| Crystal | Case | Theory | Remark | Mo 3d5/2 core-electron binding energy (CEBE) from EF on a scale anchored to one measured line [eV] | EB(Mo 3d5/2) − EB(substrate Mo 3d5/2) [eV] | Initial-state Mo 3d5/2 chemical shift referenced to the substrate signal [eV] | Mo 3d5/2 XPS shift due to final-state effects, measured from the substrate's own peak [eV] |
|---|---|---|---|---|---|---|---|
| bare Mo(110) | surface Mo atom (bonded to 10 Mo, and to 3 C of the adsorbate; level with the adsorbate-free surface's top heavy atom) beside intact adsorbed PhSH, coverage 0.89 per nm² | r2SCAN ΔSCF on r2SCAN+rVV10 geometries | its lab check passed, but had no case like this; at best metastable, as a reacted form is lower | 227.69 | -0.21 | -0.15 | -0.06 |